Simulation summary

Task: estimate the r2SCAN+rVV10 result for Ba2CaPb2Sn4 (C2/m, #12).
Answer: rigidity modulus 20 GPa and Young modulus 51 GPa